Calculated properties

With PBE+D3(BJ), we obtain for VMoSSeTe2 [P3m1, #156] (at 0.5 GPa) a ΔV/V0 of -1.006 %.

Calculations on ZnSiN2 [R3m, #160] (at 3 GPa) with PBE+D3(BJ) yield a ΔV/V0 of -1.586 %.

With DFT (PBE), we obtain for Zr2Fe2AsI [R3m, #160] (at 10 GPa) a ΔV/V0 of -6.145 %.

With DFT (PBE), we obtain for alpha-AlF3 (at 6 GPa) a ΔV/V0 of -12.61 %.

Calculations on HfRhGe [P-62m, #189] (at 8 GPa) with DFT (r2SCAN) yield a ΔV/V0 of -3.712 %.

Calculations on SnWO5 [Pm, #6] (at 10 GPa) with DFT (PBE) yield a ΔV/V0 of -9.133 %.

With DFT (PBE), we obtain for TiYO3 [P3m1, #156] (at 10 GPa) a ΔV/V0 of -6.665 %.

Calculations on PbCdS2 [R3m, #160] (at 2 GPa) with DFT (PBE) yield a ΔV/V0 of -4.624 %.

With rev-vdW-DF2, we obtain for Ge2Al2Te5 [P-3m1] (at 4 GPa) a ΔV/V0 of -7.798 %.

With DFT (PBEsol), we obtain for SnSi3 [P3m1, #156] (at 2 GPa) a ΔV/V0 of -2.506 %.

Calculations on D019 Ti3Sn [P63/mmc] (at 6 GPa) with DFT (PBEsol) yield a ΔV/V0 of -4.251 %.

Calculations on CaSnO3 [R-3, #148] (at 6 GPa) with DFT (PBEsol) yield a ΔV/V0 of -4.186 %.

With DFT (PBEsol), we obtain for Sc2ZnSnO6 [P-6m2, #187] (at 4 GPa) a ΔV/V0 of -2.277 %.

Calculations on TaWAs2Cl2 [P-6m2, #187] (at 2 GPa) with PBE+D3(BJ) yield a ΔV/V0 of -3.223 %.

With DFT (PBEsol), we obtain for SnGeSi6 [P-42m] (at 3 GPa) a ΔV/V0 of -3.392 %.

Calculations on Nb4TiCN4 [R3m, #160] (at 5 GPa) with DFT (r2SCAN) yield a ΔV/V0 of -1.556 %.

Calculations on BiSbTe3 [R3m, #160] (at 3 GPa) with PBE+D3(BJ) yield a ΔV/V0 of -5.806 %.

With DFT (PBE), we obtain for TlGaBi2 [P4/mmm, #123] (at 1.5 GPa) a ΔV/V0 of -3.550 %.

Calculations on InB2N2Sb [P3m1] (at 1.5 GPa) with r2SCAN+D3(BJ) yield a ΔV/V0 of -1.191 %.

With DFT (PBE), we obtain for Cu5Co3 [P-6m2, #187] (at 4 GPa) a ΔV/V0 of -2.770 %.

With PBE+D3(BJ), we obtain for AlB7P8 [P-6m2] (at 3 GPa) a ΔV/V0 of -7.399 %.

With DFT (PBE), we obtain for Zn4Sn2SiGeO12 [R3, #146] (at 2.5 GPa) a ΔV/V0 of -1.298 %.

With rev-vdW-DF2, we obtain for GaBNAs [P3m1, #156] (at 0.5 GPa) a ΔV/V0 of -1.277 %.

With DFT (PBEsol), we obtain for Pb3ZnS4 [R-3m] (at 2 GPa) a ΔV/V0 of -2.807 %.